DFT results

Formula  Symmetry  System  Method  Result
Bi2Si3Se9  P63/m  -  TASK  reciprocal of the direction-averaged inverse hole effective mass 2.455 mₑ
C4H12F4O2Se2Sn2  P-1  at 2 GPa  r2SCAN+D3(BJ)  reciprocal of the direction-averaged inverse hole effective mass 1.893 mₑ
Ba2GaAgO4  P4/mmm  -  mBJ  reciprocal of the direction-averaged inverse hole effective mass 0.850 mₑ
Sr$_{2}$YBiO$_{2}$Te$_{3}$  Cm  -2.4% (001) biaxial strain  PBEsol  reciprocal of the direction-averaged inverse hole effective mass 0.501 mₑ; elastic strain energy 8.918 meV/atom; mean in-plane normal stress in the tension-positive convention -2.253 GPa